Computed values

## Sn at the Σ9 (114)[1-10] symmetric tilt boundary in body-centred cubic Mo, replacing Mo, 2.37 solute atoms per nm²
r2SCAN results
shortest Sn-Mo contact: 2.78 Å
tin solute charge by Bader partitioning: -0.02 e
solute-induced expansion normal to the boundary (relative to the clean boundary): 0.11 Å